First-principles data

- Hf1 Ni1 Si4 Ti2 [Pm, no. 6], under biaxial strain of +1.5% in the (100) plane, other dimensions fixed: LDA electronic density of states near the Fermi level (within about 0.2 eV) 0.599 states/eV per atom
- tetragonal lead titanium oxide [P4mm, no. 99], under biaxial strain of +2.4% in the (100) plane, other dimensions fixed: PBE avg. NN distance rNN 1.993 Å, distance from lead to the closest atom in its first coordination shell 2.475 Å, distance from lead to the furthest atom in its first coordination sphere 2.490 Å